First-principles data

| formula | symmetry | case | functional | near-Fermi-level density of states (DOS, window half-width ≈ 0.4 eV) [states/eV per atom] |
|---|---|---|---|---|
| Ti2MoAl | P4/mmm | neutral Mo vacancy, 32-atom cell | HISS | 0.481 |
| Zr2VAl3 | R-3m | neutral V vacancy, 24-atom cell | HSE | 0.580 |